Calculated properties

## CoAl3 (C2/m), interstitial Cl
r²SCAN results
remark: with the framework broken
binding energy of an extra chlorine atom to the host lattice: -0.91 eV

## N₅Ti₄ (#87), interstitial chlorine (Clᵢ)
r²SCAN results
remark: with the framework broken
binding energy of an extra chlorine atom to the host lattice: -4.10 eV

## C₂Hf₃O (#12), interstitial chlorine (Clᵢ)
r²SCAN results
remark: with one O atom pushed out of its site, with the framework broken
binding energy of an extra chlorine atom to the host lattice: -1.63 eV

## PdPt₆Sc (#123), interstitial chlorine (Clᵢ)
r²SCAN results
binding energy of an extra chlorine atom to the host lattice: -4.69 eV
volume occupied by a single inserted Cl atom: 23.8 Å^3
change in total magnetic moment of the cell on adding one Cl atom: 0.00 μ_B

## Ge₂Ni₅ (#185), interstitial chlorine (Clᵢ)
r²SCAN results
remark: with the framework broken
binding energy of an extra chlorine atom to the host lattice: -2.09 eV

## CuNi₃ (#139), interstitial chlorine (Clᵢ)
r²SCAN results
remark: with the framework broken
binding energy of an extra chlorine atom to the host lattice: -4.12 eV

## ZrSi2-type HfSi₂, interstitial chlorine (Clᵢ)
r²SCAN results
remark: with the framework broken
binding energy of an extra chlorine atom to the host lattice: -4.36 eV

## B₃Pd₁₆ (#15), interstitial chlorine (Clᵢ)
r²SCAN results
binding energy of an extra chlorine atom to the host lattice: -2.63 eV
volume occupied by a single inserted Cl atom: 24.6 Å^3
change in total magnetic moment of the cell on adding one Cl atom: 0.00 μ_B